Calculated properties

HfN3Ti2 (Immm) | PET-MAD-S 1.6 (machine-learned potential) | mean atomic volume 10 Å³/atom
Sb4SeTe5 (Cm) | DFT (PBE) | mean atomic volume 33 Å³/atom
Si3CSn2 (Imm2) | AM05 | mean atomic volume 20 Å³/atom
HfO4Zr (P2_1/m) | DFT (PBE) | mean atomic volume 11 Å³/atom
Co3Mn (Pm-3m) | PET-OMat-S (machine-learned potential) | mean atomic volume 10 Å³/atom
CuI2O2Sr2 (I4/mmm) | PBE+D3 | mean atomic volume 24 Å³/atom
FeI4Li (C2/m) | rev-vdW-DF2 | mean atomic volume 31 Å³/atom
Li2O5SiZr (P4/nmm) | MACE-MPA-0 (machine-learned potential) | mean atomic volume 11 Å³/atom
IrO4W (Cmmm) | DFT (PBEsol) | mean atomic volume 11 Å³/atom
Pb3S2Se (P-3m1) | DFT (PBE) | mean atomic volume 28 Å³/atom
Ag2F5Li2Na (Imm2) | vdW-DF | mean atomic volume 14 Å³/atom
Fe2Mn2Ni7Pt5 (P2) | PET-OMat-S (machine-learned potential) | mean atomic volume 13 Å³/atom